Within GGA-PBEsol, CaGeTe2 in No. 123 is found to have a formation energy of -0.82 eV per atom. Fe2P2O7 in No. 12 (uniaxial strain ∥ [010]: +0.5%) was studied in evGW0@r2SCAN (remark: doubtful: this method may have relaxed the cell to another structure than the given one), where its calculated band gap equals 2.96 eV. LiCu2TaSeS3 in No. 44 was studied in MACE-MPA-0 (machine-learned potential), where its volume equals 24.3 Å³ per atom. Within TASK, 3R-NbS2 (uniaxial strain ∥ [11-20]: +1%) is found to have a mean Fermi velocity of 2.220 10⁵ m/s. As measured, CBrN (Pmmn) has a formation enthalpy of 33.58 kcal/mol (298 K). CBrN in No. 160 was studied in RPA@r2SCAN, where its formation energy equals 0.45 eV per atom. ordered Ba0.25Sr0.75ZrO3 in No. 111 was studied in HSE06 hybrid DFT, where its volume equals 14.1 Å³ per atom. YGeTaO6 in No. 149 ((0001) plane strained biaxially by -3%, remaining dimensions unchanged) was studied in DFT-LDA, where its mean electron effective mass equals 0.70 electron masses. Within DFT-LDA, C11H24Cl6Ga2Te2 in P-1 is found to have a calculated smallest direct gap of 3.780 eV.